Computed values

r2SCAN meta-GGA predicts that the Ag–vacancy pair moving on the Ti sublattice in TiN (path: the lowest for long-range travel) (remark: a rival form or path lies close; not checked against measurements) has a pressure derivative of the migration barrier, dE_m/dP of 5.6 Å3, a strain derivative of the migration barrier for biaxial strain in the (001) plane (tensile positive), minimum over orientations of -175 meV/%, a strain derivative of the migration barrier for biaxial strain in the (001) plane (tensile positive), maximum over orientations of -155 meV/%, a minimum strain derivative of the migration barrier over orientations, uniaxial stress along [100] (tensile strain positive) of -72 meV/% and a (∂Em/∂ε)_max over orientations, uniaxial stress along [100], tension positive of -56 meV/%.

HSE06 on r2SCAN+rVV10 geometries predicts that a perovskite cell of 4 SrTiO₃ units with 1 of its strontium atoms replaced by barium (film with -2% biaxial strain in the (111) plane, Pm symmetry) (remark: not checked against measurements; for one orientation of the dopants) has a calculated Eg of 3.4 eV.

HSE06 hybrid DFT gives a C vacancy (VC) in C [Fd3̄m, No. 227] (charge -2, spin 1, about C3v symmetry, nucleus: C with 3 C at 1.49 to 1.50 Å, with the most spin, mean of 3 alike) a smallest-magnitude principal value of the ¹³C hyperfine tensor of 111 MHz, an A(¹³C) principal value (second largest in magnitude) of 111 MHz, a largest-magnitude principal component of the carbon-13 HFC tensor of 195 MHz and a core-polarization correction to the ¹³C Fermi-contact hyperfine coupling of -30.9 MHz.

DD-PBE0 gives the F-for-O substitution in amorphous In-Ga oxide with 1 In to every 5 Ga (at an O site with original Ga–O bond lengths of 1.85, 1.87 and 1.95 Å, EF at the CBM, referenced to ½F₂ and ½O₂) (remark: a learned potential made the glass; not checked against measurements; one site in one model; may include the glass's own relaxation; the ion has left its site, so it's more like an interstitial near a neutral vacancy) a ΔEf (charge -1) of 0.04 eV.